Simulation summary

Compound  Symmetry  System  Functional  Result
Bi$_2$SeS$_2$  Immm  -  HSE06 + SOC  intrinsic Seebeck coefficient at 300 K with DOS scattering -29 μV K⁻¹; intrinsic Seebeck coefficient at 600 K with DOS scattering -91 μV K⁻¹; intrinsic Seebeck coefficient at 900 K with DOS scattering -120 μV K⁻¹
Al$_4$CON$_2$  I$\bar{4}$2m  at 300 K  r2SCAN  phonon frequency at 50% of cumulative κ$_{lat}$ (grain size 100 nm) 245 cm^-1; phonon frequency at 90% of cumulative κ$_{lat}$ (grain size 100 nm) 369 cm^-1